DFT results

[r2SCAN+rVV10] BaBr6Pa (C2/m, no. 12): effective density of states in the valence band at 300 K = 2.4e+21 per cm³, energy separation to the next valence band of the same spin = 2.13 eV, absolute energy difference between the majority- and minority-spin VBMs = 2.15 eV